Computed values

We ran DFT (r2SCAN) on BaMoO₃ [P6₃/mmc] and found that its density is 6.72 g/cc and its decomposition energy (negative if stable) is 36 meV/atom. Measurements on BaMoO3 (cubic perovskite, Pm-3m) find a density of 7.08 g/cm³ (theoretical density).